ordered Sn0.75Ge0.25O, ultrathin sheet | HSE06@PBE | calculated Eg 3.6 eV